Within MS2, WNb2S2Se4 (P3m1) is found to have a density of states within about 0.2 eV of the Fermi level of 0.579 states/eV per atom.
C10H4O2Se4 (P-1) was studied in HSE06+D3, where its volume equals 15 Å³ per atom.